Computed values

Within LAK, cubic Ga1 Pd3 (Pm-3m) is found to have a DOS within ~0.2 eV of E_F of 0.857 states/eV per atom and a mean Fermi velocity ⟨v_F⟩ of 3.359 10⁵ m/s.
trigonal Nb2 Ti3 V4 (P-3m1) (-1% biaxial strain in the (0001) plane) was studied in AM05, where its DOS within ~0.2 eV of E_F equals 1.339 states/eV per atom.